DFT results

crystal & symmetry & system & theory & remark & result \\
\hline
A15 Nb3Si & Pm-3n & Pd substituting for Nb, 1 in 24 & vdW-DF3-opt1 & - & DOS within ~0.4 eV of E_F 0.898 states/eV per atom \\
ordered Ta0.25Nb0.75Ni3 & Immm, no. 71 & - & DFT-r2SCAN & - & DOS within ~0.4 eV of E_F 0.466 states/eV per atom; enthalpy of mixing ΔH_mix from the I4/mmm end members TaNi3 and NbNi3 0.091 meV/atom \\
Sc4As3Se & Pm-3m, no. 221 & point defect Br(Se), sublattice concentration 1/4 & SCAN & - & DOS within ~0.4 eV of E_F 0.269 states/eV per atom \\
PtAu7 & Fm-3m, no. 225 & neutral point defect v(Au) (next to 10 Au and 2 Pt), 32-atom simulation cell & DFT-r2SCAN & - & DOS within ~0.4 eV of E_F 0.283 states/eV per atom \\
Pd5AuAs & P4/mmm, no. 123 & neutral point defect v(As), 28-atom simulation cell & DFT-PBEsol & - & DOS within ~0.4 eV of E_F 0.785 states/eV per atom \\
fluorite PuO2 & - & - & PBEsol+U & doubtful & DOS within ~0.4 eV of E_F 0.761 states/eV per atom; spin polarization near the Fermi level 100 % \\
Fe4ZnGaC2 & P-6m2, no. 187 & neutral point defect Fe(Zn), 32-atom simulation cell & OFR2 & - & DOS within ~0.4 eV of E_F 0.615 states/eV per atom; spin polarization near the Fermi level -56.23 %; total spin moment m_s of the cell 24.94 μ_B; maximum site-projected spin moment 2.949 μ_B \\
1T-NbS2 & P-3m1 & Ge substituting for Nb, 1 in 9 & HSE06+D3(BJ) & - & DOS within ~0.4 eV of E_F 0.335 states/eV per atom \\
Y2IrNi3As4 & P-4m2, no. 115 & neutral point defect Ir(Ni) (4-fold site), 30-atom simulation cell & DFT-HSE06 & - & DOS within ~0.4 eV of E_F 0.289 states/eV per atom \\
TaSn3S6Se2 & - & neutral S vacancy (site 6 of 6) in a sheet, 36-atom cell & WC & - & DOS within ~0.4 eV of E_F 0.245 states/eV per atom \\
6R-CaSi2 & R-3m & Na substituting for Ca, 1 in 8 & optB88-vdW & - & DOS within ~0.4 eV of E_F 0.140 states/eV per atom \\
γ-TiAl & - & point defect Gd(Ti), sublattice concentration 1/16 & WC & - & DOS within ~0.4 eV of E_F 0.896 states/eV per atom; spin polarization near the Fermi level -0.50 %; total spin moment m_s of the cell 7.445 μ_B; maximum site-projected spin moment 7.112 μ_B \\
CrMn2Si & P4/mmm & neutral Si vacancy, 32-atom cell & OFR2 & - & DOS within ~0.4 eV of E_F 0.842 states/eV per atom \\
Hf5ZrVN7 & R3m, no. 160 & point defect O(N) (site 6 of 7), O doping level: 14.3% & SCAN+rVV10 & not the ground state; doubtful & DOS within ~0.4 eV of E_F 0.410 states/eV per atom \\
ZrTi2N3 & P-3m1, no. 164 & - & DFT-PBEsol & - & DOS within ~0.4 eV of E_F 0.373 states/eV per atom \\
Sr2Pt5Ag5 & Pmmm, no. 47 & - & r²SCAN+rVV10 & - & DOS within ~0.4 eV of E_F 0.347 states/eV per atom \\
PtPd8 & I4/mmm, no. 139 & - & DFT-HSE06 & - & DOS within ~0.4 eV of E_F 1.312 states/eV per atom \\
Mg3Pt12Bi & P4/mmm, no. 123 & neutral point defect v(Pt) (site 5 of 5), 32-atom simulation cell & mBEEF & - & DOS within ~0.4 eV of E_F 0.634 states/eV per atom \\
Hf3Ta2S3Se7 & P3m1, no. 156 & point defect As(S) (site 2 of 3), sublattice concentration 1/9 & rVV10 & - & DOS within ~0.4 eV of E_F 0.378 states/eV per atom \\
Mg8Pd2Sn3 & Cmmm, no. 65 & - & DFT-r2SCAN & - & DOS within ~0.4 eV of E_F 0.297 states/eV per atom \\
Pt8In2P & Cmmm, no. 65 & point defect Pb(In), sublattice concentration 1/6 & DFT-HSE06 & - & DOS within ~0.4 eV of E_F 0.311 states/eV per atom \\
Y10Ga3Bi3 & P-62m, no. 189 & point defect Sc(Y) (next to 3 Bi, 2 Ga and 10 Y), sublattice concentration 1/20 & DFT-HSE06 & - & DOS within ~0.4 eV of E_F 0.479 states/eV per atom \\
SnSi7 & P21/m & Al substituting for Sn, 25% Al & r²SCAN+SOC & - & DOS within ~0.4 eV of E_F 0.065 states/eV per atom \\
Mo3S3I & R-3 & neutral I vacancy, 28-atom cell & DFT-HSE06 & - & DOS within ~0.4 eV of E_F 0.436 states/eV per atom \\